formula  space group  system  method  ΔE$_f$ [eV atom⁻¹]
NdPd2Sn  P6_3/mcm  spin-paired calculation  r2SCAN+rVV10  -0.83
CaAlO$_2$  P1  -  r2SCAN  -2.96